{"compound": "hexagonal MnB2 (manganese diboride)", "space_group": "P6/mmm", "system": "neutral V_B center, Mn-rich environment, 24 atoms per supercell", "method": "GGA-PBEsol", "defect formation energy [eV]": 0.12}
{"compound": "antiperovskite Ca3TlN", "system": "neutral Ca_i center, vs. pure elements, 40 atoms/cell", "method": "r2SCAN+D3(BJ)", "remark": "doubtful", "defect formation energy [eV]": 2.05}
{"compound": "monoclinic TaTi2Si3", "space_group": "P2/m", "system": "neutral V_Si center (next to 4 Si, 4 Ta and 4 Ti), vs. pure elements, 36 atoms/cell", "method": "HSE06", "remark": "doubtful: it includes the strain energy of another functional's geometry", "defect formation energy [eV]": 2.08}
{"compound": "orthorhombic Ga6P3As2Sb", "space_group": "Pmm2", "system": "neutral V_Ga center (site 3 of 6), vs. pure elements, 24 atoms/cell", "method": "MACE-MPA-0 (machine-learned potential)", "defect formation energy [eV]": 3.39}
{"compound": "tetragonal SrPtGa6", "space_group": "P4/mmm", "system": "neutral H_i center, vs. pure elements, 32 atoms/cell", "method": "vdW-DF3-opt2", "remark": "doubtful: it includes the strain energy of another functional's geometry", "defect formation energy [eV]": 0.50}
{"compound": "trigonal Ag2Zn7", "space_group": "P-31m", "system": "neutral V_Ag center, Zn-rich environment, 27 atoms per supercell", "method": "PET-OMat-S (machine-learned potential)", "defect formation energy [eV]": 0.45}
{"compound": "monoclinic KCuH2", "space_group": "C2/m", "system": "neutral V_H center (site 1 of 2), vs. pure elements, 32 atoms/cell", "method": "GGA-PBEsol", "defect formation energy [eV]": 1.43}
{"compound": "MgCdZn6O8", "space_group": "P3m1", "system": "neutral O vacancy (site 3 of 4), 32-atom cell, from the pure elements", "method": "WC", "remark": "doubtful: it includes the strain energy of another functional's geometry", "defect formation energy [eV]": 4.73}
{"compound": "cubic Sn3Sb4", "space_group": "P-43m", "system": "neutral Sb_Sn center, Sb-rich environment, 28 atoms per supercell", "method": "r²SCAN", "remark": "doubtful: it includes the strain energy of another functional's geometry", "defect formation energy [eV]": 0.59}
{"compound": "monoclinic La2CoGe2", "space_group": "C2/m", "system": "neutral V_La center (11-fold site), vs. pure elements, 30 atoms/cell", "method": "r2SCAN+rVV10", "remark": "doubtful: it includes the strain energy of another functional's geometry", "defect formation energy [eV]": 4.60}
{"compound": "rhombohedral Li4ZnN2", "space_group": "R-3m", "system": "neutral V_N center, vs. pure elements, 28 atoms/cell", "method": "r²SCAN", "defect formation energy [eV]": 2.53}
{"compound": "cubic Rb2OsF6", "space_group": "Fm-3m", "system": "neutral F_i center, vs. pure elements, 36 atoms/cell", "method": "SevenNet-l3i5 (machine-learned potential)", "defect formation energy [eV]": -2.03}
{"compound": "monoclinic SnPt3S4Se4", "space_group": "Cm", "system": "neutral S_Pt center (next to 3 S and 3 Se), vs. pure elements, 36 atoms/cell", "method": "HSE06+D3(BJ)", "remark": "doubtful: it includes the strain energy of another functional's geometry", "defect formation energy [eV]": 2.99}
{"compound": "tetragonal Sr2Pd4Zn3Al", "space_group": "P-4m2", "system": "neutral V_Zn center (4-fold site), vs. pure elements, 30 atoms/cell", "method": "GGA-PBEsol", "defect formation energy [eV]": 1.28}
{"compound": "cubic MgPt6Pd", "space_group": "Fm-3m", "system": "neutral H_i center, vs. pure elements, 32 atoms/cell", "method": "PET-OMat-S (machine-learned potential)", "defect formation energy [eV]": 0.40}
{"compound": "tetragonal CaMg2Au2", "space_group": "P4/mmm", "system": "neutral Mg_Au center, vs. pure elements, 30 atoms/cell", "method": "GGA-PBEsol", "defect formation energy [eV]": 1.35}